Calculated properties

crystal, symmetry, system, theory, remark, result
Al1 N2 Ti1, "I-42d, no. 122", "substitutional Ga on the Al site, 1 in every 8 substituted", HSE06, "doubtful: the cells may differ in a second way, such as a distortion that only some of them made, so their differences needn't come from the stated change", DOS near EF (about ±0.4 eV) 0.169 states/eV per atom
MnGa2, P4/mmm, "Mo substituting for Mn, 25% Mo", AM05, -, DOS near EF (about ±0.4 eV) 0.559 states/eV per atom; spin polarization near EF 2.38 %; total magnetic moment per cell 5.261 μB; maximum atom-resolved spin moment 2.598 μB
Ta4NbWP6, Imm2, "neutral P vacancy (next to 2 Nb, 3 Ta and 1 W), 36-atom cell", optPBE-vdW, -, DOS near EF (about ±0.4 eV) 0.346 states/eV per atom
Fe1 Pd7, "Fm-3m, no. 225", -, HSE06, -, DOS near EF (about ±0.4 eV) 0.527 states/eV per atom; spin polarization near EF -66.60 %; maximum atom-resolved spin moment 3.855 μB
B1 tantalum monocarbide, -, "substitutional Na on the Ta site, 1 in every 27 substituted", r2SCAN, -, DOS near EF (about ±0.4 eV) 0.264 states/eV per atom
Co1 In1 Ni1 Sb1, "Pmma, no. 51", "neutral In-on-Sb antisite, cell size N_atoms = 32", PBEsol, -, DOS near EF (about ±0.4 eV) 0.702 states/eV per atom; spin polarization near EF -28.61 %; total magnetic moment per cell 5.316 μB; maximum atom-resolved spin moment 0.899 μB
Au1 La2 Rh2, "P4/mbm, no. 127", "neutral La-on-Au antisite, cell size N_atoms = 30", r2SCAN, -, DOS near EF (about ±0.4 eV) 0.577 states/eV per atom
Hf4 N7 Zr3, "C2/m, no. 12", "neutral N vacancy (site 4 of 4), cell size N_atoms = 42", HSE06, -, DOS near EF (about ±0.4 eV) 0.294 states/eV per atom
As3 Ge1 La6 S2, "P-1, no. 2", -, OFR2, -, DOS near EF (about ±0.4 eV) 0.282 states/eV per atom
ordered VSe0.25S1.75, "P3m1, no. 156", -, rVV10, -, DOS near EF (about ±0.4 eV) 0.636 states/eV per atom; spin polarization near EF 11.76 %; maximum atom-resolved spin moment 0.687 μB; mixing enthalpy with respect to P-3m1 VSe2 and P-3m1 VS2 -1.313 meV per atom
Cu2 Pd5 Sb1, "Fmmm, no. 69", -, r2SCAN, -, DOS near EF (about ±0.4 eV) 0.480 states/eV per atom
Ba1 Mg1 Pt2 Zn1, "I-4m2, no. 119", -, HSEsol, -, DOS near EF (about ±0.4 eV) 0.284 states/eV per atom
ordered PtSe1.5Te0.5, "P3m1, no. 156", "neutral Se-on-Pt antisite (site 3 of 4), cell size N_atoms = 36", r2SCAN, -, DOS near EF (about ±0.4 eV) 0.268 states/eV per atom
C1 Ge2 Mn2 Zr2, "I4/mmm, no. 139", -, PBEsol, -, DOS near EF (about ±0.4 eV) 0.690 states/eV per atom; spin polarization near EF -7.35 %; maximum atom-resolved spin moment 0.930 μB
Nb1 Pt1 S4, "P-3m1, no. 164", "substitutional Sb on the S site (next to 3 Nb), 1 in every 16 substituted", r²SCAN+D3(BJ), -, DOS near EF (about ±0.4 eV) 0.312 states/eV per atom
tantalum metal, "Pm-3n, no. 223", -, PBEsol, "doubtful: the average over energy may be far from the value at the Fermi level itself, and can even change the other way", DOS near EF (about ±0.4 eV) 1.089 states/eV per atom
Ag4 Al3 Ba4 Ga1 Mg4, "R3m, no. 160", -, r2SCAN, -, DOS near EF (about ±0.4 eV) 0.586 states/eV per atom; mixing enthalpy with respect to R3m BaMgAgGa and R3m BaMgAgAl -0.107 meV per atom
A15 V3Ge, "Pm-3n, no. 223", -, OFR2, -, DOS near EF (about ±0.4 eV) 1.246 states/eV per atom
Ta3AlC2 MAX phase, -, "substitutional Bi on the Al site, 1 in every 8 substituted", r²SCAN+SOC, -, DOS near EF (about ±0.4 eV) 0.253 states/eV per atom
CaCoTeO6, P312, -, r2SCAN, doubtful, DOS near EF (about ±0.4 eV) 0.205 states/eV per atom
Cu2 Sc1 Si1, "Cmcm, no. 63", -, HSE06, -, DOS near EF (about ±0.4 eV) 0.343 states/eV per atom
NiAs-type titanium(II) sulfide, -, "substitutional O on the S site, 1 in every 18 substituted", r2SCAN, -, DOS near EF (about ±0.4 eV) 0.614 states/eV per atom
TiTaC, R3m, -, LDA, -, DOS near EF (about ±0.4 eV) 0.673 states/eV per atom
As4 Zr7, "P-1, no. 2", "neutral As vacancy (site 3 of 4), cell size N_atoms = 44", HSE06, -, DOS near EF (about ±0.4 eV) 0.538 states/eV per atom
SnSi2Ge3, P21, "neutral Sn-on-Ge antisite (next to 1 Si and 3 Sn), 24-atom cell", v2-sregTM, -, DOS near EF (about ±0.4 eV) 0.120 states/eV per atom
Y6SbP2S3, P-1, "Cl substituting for S (site 2 of 2), 1 in 9", PBEsol, -, DOS near EF (about ±0.4 eV) 0.333 states/eV per atom
Al3 C3 Hf4 Nb2, "C2/c, no. 15", "neutral C self-interstitial, cell size N_atoms = 24", HSE06, -, DOS near EF (about ±0.4 eV) 0.287 states/eV per atom
Ni3 Sb1, "Pm-3n, no. 223", "substitutional Pb on the Sb site, 1 in every 8 substituted", AM05, -, DOS near EF (about ±0.4 eV) 1.249 states/eV per atom
Nb1 Se4 Te2 Ti2, "C2/m, no. 12", -, rVV10, -, DOS near EF (about ±0.4 eV) 0.567 states/eV per atom; mixing enthalpy with respect to C2/m NbTi2Te6 and C2/m NbTi2Se6 1.924 meV per atom
Al3 B2 Ru4, "P4/mmm, no. 123", "substitutional Ge on the Al site (next to 2 Al, 4 B and 8 Ru), 1 in every 12 substituted", HSE06, -, DOS near EF (about ±0.4 eV) 0.139 states/eV per atom
F6 Nb1 Pb1, "Fm-3m, no. 225", "substitutional vanadium on the Nb site, 1 in every 4 substituted", PBEsol, -, DOS near EF (about ±0.4 eV) 0.532 states/eV per atom; spin polarization near EF 82.10 %; total magnetic moment per cell 4 μB; maximum atom-resolved spin moment 1.398 μB
Ta3Nb4Fe, P4/mmm, "neutral Fe vacancy, 32-atom cell", r²SCAN+rVV10, -, DOS near EF (about ±0.4 eV) 1.144 states/eV per atom; spin polarization near EF -2.05 %; maximum atom-resolved spin moment 2.364 μB